Computed values

| Compound | Space group | System | Method | Remark | Result |
|---|---|---|---|---|---|
| AlN(10-10), with one F on each top Al and one H on each top N | - | etch step *AlF + *N + HF(g) + H2O(g) → *AlF-F + *N-H + H2O(g), where F is shared with Al (HF splitting its H-F bond over AlF and N, with H2O as the proton's relay), 0.93 nm² cell | r²SCAN+rVV10 | not checked against measurements | activation barrier (from the adsorbed state) 2.21 eV; transition-state energy (relative to the separated reactants) 0.95 eV; reverse barrier (from the adsorbed products) 0.31 eV |
| luzonite AlGa<sub>3</sub>As<sub>4</sub> | - | substitutional tin impurity at the arsenic site (Sn<sub>As</sub>), an ordered alloy | r²SCAN with HSE06 band edges | this method missed its lab check | transition level above valence band (0/-1) 0.43 eV; transition level below conduction band (0/-1) 1.24 eV |
| Mo<sub>2</sub>C | Pbcn | cleavage along the (010) plane, ζ-Fe2N-type structure, axes a < c < b, cut between atomic planes 1.54 Å apart, with Mo and C outermost on both sides | PBEsol on rescaled r²SCAN geometries | not checked against measurements; may be of another magnetic state | relaxed work of separation (both faces together, in the 1×1 cell) 6.78 J/m²; rigid work of separation (both faces together, unrelaxed) 7.87 J/m²; peak traction (in rigid separation, estimated at r2SCAN's peak opening) 50.5 GPa |
| cuprite Cu<sub>2</sub>O | - | substitutional nitrogen impurity at the oxygen site (N<sub>O</sub>), net spin 2 μB at charge +1 and 1 μB at charge 0 | DD-r²SCAN | the carrier changes its orbital on the way; such barriers missed their lab check, and real ones can be far lower | Marcus capture barrier (hole capture at charge 0) 0.01 eV |
| substitutional Mo on Si sites at the (131) twin boundary in C54 TiSi<sub>2</sub> | - | 1.37 solute atoms per nm², with a the shortest axis and c the longest | r2SCAN | not checked against measurements | segregation energy from the same sort of site in bulk TiSi2 (negative if bound) (most stable site) -1.08 eV |
| 4H-SiC | - | pair made of a substitutional fluorine impurity at the carbon site and a substitutional phosphorus impurity at the carbon site (F<sub>C</sub>–P<sub>C</sub>), 4H polytype, charge +1, spin 1/2, on the quasi-cubic site of C and the quasi-cubic site of C, about C1 symmetry | PBEsol on HSE06 geometries | - | net spin on all the C atoms 0.28 electrons; net spin on all the F atoms 0.05 electrons; net spin on all the P atoms 0.02 electrons; net spin on all the Si atoms 0.65 electrons |
| coherent, periodic (110) multilayer of perovskite-phase SrTiO<sub>3</sub> and SrZrO<sub>3</sub> | - | 3 and 1 cation planes in turn, stress-free, space group P21, pseudocubic axes a ≤ b, single domain at 0 K and fixed strain | LDA | the same calculation in r2SCAN+rVV10 missed its lab check; the cell is polar, so this may be a frozen ferroelectric's response; omits the quantum motion that keeps real SrTiO3 non-polar | lowest principal static permittivity 53.1; middle principal static permittivity 78.8; highest principal static permittivity 119 |
| the reaction Ru(CH2CHCHCH2)(PhEt)* + O* → Ru(CH2CHCHCH2)* + cyclo[C(CH2CH3)CH(O)CHCHCHCH]* on Ru(10-11) | - | PhEt: ethylbenzene | harmonic transition-state theory on r²SCAN+rVV10//rev-vdW-DF2 | the same calculation in rev-vdW-DF2 missed its lab check on barriers; an adsorbate's ring lies on the surface, and has nearly left its metal; a lower path, on which other bonds change too, may exist; further bonds break past the saddle | log10 of the forward rate constant in s⁻¹ (200 °C, per site at unit coverages) -28.4; log10 of the forward rate constant in s⁻¹ (300 °C, per site at unit coverages) -20.9; log10 of the forward rate constant in s⁻¹ (400 °C, per site at unit coverages) -15.6 |
| cleavage of adsorbed diethylaluminum cyclopentadienyl into Al(C2H5)(Cp)* and C<sub>2</sub>H<sub>5</sub>* on the Al/Ir-terminated (110) surface of IrAl | - | - | harmonic transition-state theory on optB88-vdW//rev-vdW-DF2 | the same calculation in rev-vdW-DF2 missed its lab check on barriers; an adsorbate's ring lies on the surface, and has nearly left its metal | log10 of the forward rate constant in s⁻¹ (200 °C) 8.2; log10 of the forward rate constant in s⁻¹ (300 °C) 9.2; log10 of the forward rate constant in s⁻¹ (400 °C) 9.8; log10 of the backward rate constant in s⁻¹ (300 °C, per site at unit coverages) 5.2 |
| the reaction Co(CH2CHCH2)(CO)3* → Co(CH2CHCH)(CO)3* + H* on Si-terminated CoSi2(111) precovered with 6.1 I per nm² | - | 1.49 nm² cell | RPBE//rev-vdW-DF2 | the barrier may be far too high, as the path may not begin at the reactant's lowest pose; the layer rearranges into a higher form than its reference, and a lower one may exist; the search may have missed a lower arrangement of the layer; the reactant is unbound in this method, so this means little | activation barrier from the adsorbed reactant 2.83 eV |
| amorphous In-Ga-Zn oxide (In:Ga:Zn = 3:2:1) | - | O atom (bonded to 2 In and 1 Ga; to 2 In, 1 Ga and 1 Zn without the defect; 3.51 Å from the defect) at interstitial H (charge +1; as a hydroxyl; nearest metals Zn at 2.4 Å, Ga at 2.5 Å, Zn at 2.5 Å, In at 2.9 Å and In at 3.1 Å) | r2SCAN | such values missed their lab check; a learned potential made the glass | quadrupole coupling C_Q of ¹⁷O 4.02 MHz; field-gradient asymmetry η 0.28 |
| Nb | Im-3m | In_Nb at the 1/2⟨111⟩ edge dislocation, Burgers vector 1/2⟨111⟩, line along ⟨112⟩, glide plane (110), one defect per 8.0 Å of line | PBEsol | the same calculation in r2SCAN missed its lab check in other metals | binding energy to the dislocation (positive if they attract) 0.13 eV |
| reaction AlH2(hfac)* → AlH(hfac)* + H* on Al/Cu-terminated θ-CuAl2(101) | - | hfac: hexafluoroacetylacetonate | r²SCAN+rVV10//rev-vdW-DF2 | this method puts whole depositions too far uphill | reaction energy (each species adsorbed separately) -0.38 eV |
| OH-terminated amorphous SiO<sub>2</sub> (4.1 OH nm⁻²) | - | reaction O-H* + O-Y(MeCp)2* → (O)2Y(MeCp)* + MeCpH (later ligand exchange; following O-H* + Y(MeCp)3 → O-Y(MeCp)2* + MeCpH; the grafted Y is bonded to one O and one OH of the surface), 1.45 nm² cell | r²SCAN+rVV10 | one patch of a glass that a learned potential made | highest occupied level of the slab (after the step, with any gaseous product gone, relative to vacuum) -6.19 eV; lowest unoccupied level of the slab (after the step, with any gaseous product gone, relative to vacuum) -2.25 eV; change in the cell's outward dipole (after the step, with any gaseous product gone, from the surface before the step) 0.51 e Å |
| one Cl atom replacing one O atom in amorphous In-Ga oxide (In:Ga atomic ratio 1:5) | - | at an O site originally bonded to Ga at 1.89 Å, Ga at 1.93 Å, Ga at 2.06 Å, Ga at 2.28 Å | r2SCAN | a learned potential made the glass; not checked against measurements; one site in one model; includes a lasting rearrangement of the glass; a lower form of another sort isn't counted | Fermi level, counted upwards from the conduction band minimum, at which the ion takes two electrons and parts into a neutral O vacancy and a distant ion (charge +1) 0.21 eV |
| wurtzite-type GaN with calcium substituted on 16.7% and zirconium on 16.7% of the cation sites | - | (0001) film at 0% biaxial strain, one quasi-random Ga32Ca8Zr8N48 cell, uniform polarization reversal through the layered hexagonal structure | PBEsol | not checked against measurements | switching barrier 302.0 meV per formula unit; energy of the reversed state relative to the start, with the dopants left in place -2.6 meV per formula unit; spontaneous polarization (half the charge switched along c) 113.2 μC/cm² |